DFT results

Q: What does a collision-limit estimate on r2SCAN-D4//PBE0-D3(BJ) give for the gas-phase reaction TaCl4(Me-amd) → TaCl3(Me-amd) + Cl (Me-amd: N,N'-dimethylacetamidinato) (remark: not checked against measurements)?
A: The log10 of an upper bound on the high-pressure rate constant in s⁻¹ (200 °C) is -26.2, the log10 of an upper bound on the high-pressure rate constant in s⁻¹ (300 °C) is -18.6 and the log10 of an upper bound on the high-pressure rate constant in s⁻¹ (400 °C) is -13.3.

Q: What does a collision-limit estimate on ωB97M-V//PBE0-D3(BJ) give for the gas-phase reaction NbF4(hmds) → NbF4 + hmds (hmds: bis(trimethylsilyl)amido) (remark: not checked against measurements)?
A: The log10 of an upper bound on the high-pressure rate constant in s⁻¹ (200 °C) is -19.7, the log10 of an upper bound on the high-pressure rate constant in s⁻¹ (300 °C) is -12.5 and the log10 of an upper bound on the high-pressure rate constant in s⁻¹ (400 °C) is -7.5.

Q: What does a collision-limit estimate on ωB97M(2)//PBE0-D3(BJ) give for the gas-phase reaction Nb(NtBu)Et3 → Nb(NtBu)Et2 + Et (remark: not checked against measurements)?
A: The log10 of an upper bound on the high-pressure rate constant in s⁻¹ (200 °C) is -10.8, the log10 of an upper bound on the high-pressure rate constant in s⁻¹ (300 °C) is -5.5 and the log10 of an upper bound on the high-pressure rate constant in s⁻¹ (400 °C) is -1.7.

Q: What does a collision-limit estimate on PBE0-D3(BJ) give for the gas-phase reaction MoO2Cl2(thf) → MoO2Cl2 + THF (thf: tetrahydrofuran) (remark: not checked against measurements; at the collision or kT/h limit)?
A: The log10 of an upper bound on the high-pressure rate constant in s⁻¹ (200 °C) is 13.0 and the log10 of an upper bound on the high-pressure rate constant in s⁻¹ (300 °C) is 13.1.

Q: What does a collision-limit estimate on ωB97M-V//PBE0-D3(BJ) give for the gas-phase reaction [Nb(OMe)5]2 → 2 Nb(OMe)5 (remark: not checked against measurements)?
A: The log10 of an upper bound on the high-pressure rate constant in s⁻¹ (200 °C) is 5.6, the log10 of an upper bound on the high-pressure rate constant in s⁻¹ (300 °C) is 8.3 and the log10 of an upper bound on the high-pressure rate constant in s⁻¹ (400 °C) is 10.2.

Q: What does a collision-limit estimate on r2SCAN-D4//PBE0-D3(BJ) give for the gas-phase reaction SnCl3(NSi2H6) → SnCl3 + NSi2H6 (NSi2H6: disilylamido) (remark: not checked against measurements)?
A: The log10 of an upper bound on the high-pressure rate constant in s⁻¹ (200 °C) is -12.4, the log10 of an upper bound on the high-pressure rate constant in s⁻¹ (300 °C) is -6.8 and the log10 of an upper bound on the high-pressure rate constant in s⁻¹ (400 °C) is -2.9.

Q: What does a collision-limit estimate on PBE0-D3(BJ) give for the gas-phase reaction PbI4 → PbI3 + I (remark: not checked against measurements)?
A: The log10 of an upper bound on the high-pressure rate constant in s⁻¹ (200 °C) is 1.7, the log10 of an upper bound on the high-pressure rate constant in s⁻¹ (300 °C) is 4.5 and the log10 of an upper bound on the high-pressure rate constant in s⁻¹ (400 °C) is 6.5.

Task: estimate the a collision-limit estimate on ωB97M-V//PBE0-D3(BJ) result for the gas-phase reaction Cr(mmp)3 → Cr(mmp)2 + mmp (mmp: 1-methoxy-2-methyl-2-propoxo) (remark: not checked against measurements).
Answer: log10 of an upper bound on the high-pressure rate constant in s⁻¹ (200 °C) -13.2, log10 of an upper bound on the high-pressure rate constant in s⁻¹ (300 °C) -7.1 and log10 of an upper bound on the high-pressure rate constant in s⁻¹ (400 °C) -2.7

Task: estimate the a collision-limit estimate on r2SCAN-D4//PBE0-D3(BJ) result for the gas-phase reaction SeBr2 → SeBr + Br (remark: not checked against measurements).
Answer: log10 of an upper bound on the high-pressure rate constant in s⁻¹ (200 °C) -6.4, log10 of an upper bound on the high-pressure rate constant in s⁻¹ (300 °C) -2.5 and log10 of an upper bound on the high-pressure rate constant in s⁻¹ (400 °C) 0.2

Task: estimate the a collision-limit estimate on PBE0-D3(BJ) result for the gas-phase reaction HfCp2Cl2 → HfCp2Cl + Cl (remark: not checked against measurements).
Answer: log10 of an upper bound on the high-pressure rate constant in s⁻¹ (200 °C) -32.0, log10 of an upper bound on the high-pressure rate constant in s⁻¹ (300 °C) -23.5 and log10 of an upper bound on the high-pressure rate constant in s⁻¹ (400 °C) -17.5

Task: estimate the a collision-limit estimate on ωB97M-V//PBE0-D3(BJ) result for the gas-phase reaction Fe(thd)2 → Fe(thd) + thd (thd: 2,2,6,6-tetramethyl-3,5-heptanedionato) (remark: not checked against measurements; a ground state's spin is unsure).
Answer: log10 of an upper bound on the high-pressure rate constant in s⁻¹ (200 °C) -31.7, log10 of an upper bound on the high-pressure rate constant in s⁻¹ (300 °C) -22.3 and log10 of an upper bound on the high-pressure rate constant in s⁻¹ (400 °C) -15.7

Q: What does a collision-limit estimate on r2SCAN-D4//PBE0-D3(BJ) give for the gas-phase reaction Zr(SiCl3)Cl3 → ZrCl3 + SiCl3 (remark: not checked against measurements)?
A: The log10 of an upper bound on the high-pressure rate constant in s⁻¹ (200 °C) is -5.3, the log10 of an upper bound on the high-pressure rate constant in s⁻¹ (300 °C) is -1.0 and the log10 of an upper bound on the high-pressure rate constant in s⁻¹ (400 °C) is 2.1.

Q: What does a collision-limit estimate on ωB97M(2)//PBE0-D3(BJ) give for the gas-phase reaction GaMe2(OtBu) → GaMe2 + OtBu (remark: not checked against measurements)?
A: The log10 of an upper bound on the high-pressure rate constant in s⁻¹ (200 °C) is -25.9, the log10 of an upper bound on the high-pressure rate constant in s⁻¹ (300 °C) is -18.0 and the log10 of an upper bound on the high-pressure rate constant in s⁻¹ (400 °C) is -12.5.

Q: What does a collision-limit estimate on ωB97M(2)//PBE0-D3(BJ) give for the gas-phase reaction HfCl(OH)3 → Hf(OH)3 + Cl (remark: not checked against measurements)?
A: The log10 of an upper bound on the high-pressure rate constant in s⁻¹ (200 °C) is -40.2, the log10 of an upper bound on the high-pressure rate constant in s⁻¹ (300 °C) is -30.4 and the log10 of an upper bound on the high-pressure rate constant in s⁻¹ (400 °C) is -23.5.

Q: What does a collision-limit estimate on r2SCAN-D4//PBE0-D3(BJ) give for the gas-phase reaction [AlHMe2]2 → 2 AlHMe2 (remark: not checked against measurements)?
A: The log10 of an upper bound on the high-pressure rate constant in s⁻¹ (200 °C) is 2.3, the log10 of an upper bound on the high-pressure rate constant in s⁻¹ (300 °C) is 5.3 and the log10 of an upper bound on the high-pressure rate constant in s⁻¹ (400 °C) is 7.3.

Q: What does a collision-limit estimate on r2SCAN-D4//PBE0-D3(BJ) give for the gas-phase reaction TiMe(NMe2)3 → Ti(NMe2)3 + Me (remark: not checked against measurements)?
A: The log10 of an upper bound on the high-pressure rate constant in s⁻¹ (200 °C) is -11.2, the log10 of an upper bound on the high-pressure rate constant in s⁻¹ (300 °C) is -6.1 and the log10 of an upper bound on the high-pressure rate constant in s⁻¹ (400 °C) is -2.5.

Task: estimate the a collision-limit estimate on PBE0-D3(BJ) result for the gas-phase reaction In(acnac)3 → In(acnac)2 + acnac (acnac: 4-methylamino-3-penten-2-onato) (remark: not checked against measurements).
Answer: log10 of an upper bound on the high-pressure rate constant in s⁻¹ (200 °C) -15.9, log10 of an upper bound on the high-pressure rate constant in s⁻¹ (300 °C) -9.3 and log10 of an upper bound on the high-pressure rate constant in s⁻¹ (400 °C) -4.7

Task: estimate the a collision-limit estimate on r2SCAN-D4//PBE0-D3(BJ) result for the gas-phase reaction HfF4(PH3) → HfF4 + PH3 (remark: not checked against measurements).
Answer: log10 of an upper bound on the high-pressure rate constant in s⁻¹ (200 °C) 12.0 and log10 of an upper bound on the high-pressure rate constant in s⁻¹ (300 °C) 12.8

Task: estimate the a collision-limit estimate on r2SCAN-D4//PBE0-D3(BJ) result for the gas-phase reaction AlMe2(Me-amd) → AlMe(Me-amd) + Me (Me-amd: N,N'-dimethylacetamidinato) (remark: not checked against measurements).
Answer: log10 of an upper bound on the high-pressure rate constant in s⁻¹ (200 °C) -17.8, log10 of an upper bound on the high-pressure rate constant in s⁻¹ (300 °C) -11.4 and log10 of an upper bound on the high-pressure rate constant in s⁻¹ (400 °C) -7.0

Task: estimate the a collision-limit estimate on r2SCAN-D4//PBE0-D3(BJ) result for the gas-phase reaction ZrCl2 → ZrCl + Cl (remark: not checked against measurements; a ground state's spin is unsure; spin-orbit coupling is treated only roughly).
Answer: log10 of an upper bound on the high-pressure rate constant in s⁻¹ (200 °C) -41.0, log10 of an upper bound on the high-pressure rate constant in s⁻¹ (300 °C) -31.1 and log10 of an upper bound on the high-pressure rate constant in s⁻¹ (400 °C) -24.1

Task: estimate the a collision-limit estimate on ωB97M(2)//PBE0-D3(BJ) result for the gas-phase reaction NbCl5(thf) → NbCl5 + THF (thf: tetrahydrofuran) (remark: not checked against measurements).
Answer: log10 of an upper bound on the high-pressure rate constant in s⁻¹ (200 °C) 7.8, log10 of an upper bound on the high-pressure rate constant in s⁻¹ (300 °C) 9.7 and log10 of an upper bound on the high-pressure rate constant in s⁻¹ (400 °C) 11.0

Q: What does a collision-limit estimate on ωB97M(2)//PBE0-D3(BJ) give for the gas-phase reaction WCp(CO)2(NO) → WCp(CO)2 + NO (remark: not checked against measurements; a ground state's spin is unsure)?
A: The log10 of an upper bound on the high-pressure rate constant in s⁻¹ (200 °C) is -26.6, the log10 of an upper bound on the high-pressure rate constant in s⁻¹ (300 °C) is -18.5 and the log10 of an upper bound on the high-pressure rate constant in s⁻¹ (400 °C) is -12.8.

Task: estimate the a collision-limit estimate on r2SCAN-D4//PBE0-D3(BJ) result for the gas-phase reaction HfF3(OH) → HfF3 + OH (remark: not checked against measurements).
Answer: log10 of an upper bound on the high-pressure rate constant in s⁻¹ (200 °C) -42.4, log10 of an upper bound on the high-pressure rate constant in s⁻¹ (300 °C) -32.1 and log10 of an upper bound on the high-pressure rate constant in s⁻¹ (400 °C) -24.8

Q: What does a collision-limit estimate on PBE0-D3(BJ) give for the gas-phase reaction [SrCl2]2 → 2 SrCl2 (remark: not checked against measurements)?
A: The log10 of an upper bound on the high-pressure rate constant in s⁻¹ (200 °C) is -7.0, the log10 of an upper bound on the high-pressure rate constant in s⁻¹ (300 °C) is -2.5 and the log10 of an upper bound on the high-pressure rate constant in s⁻¹ (400 °C) is 0.6.